## HfTi3C4 (Pm-3m), (100) surface
r2SCAN results
remark: on the HfTiC2 side of (100), O next to Hf, H to C and Hf
barrier to splitting adsorbed H2O in r2SCAN: 0.39 eV
transition-state energy for splitting H2O in r2SCAN: -0.326 eV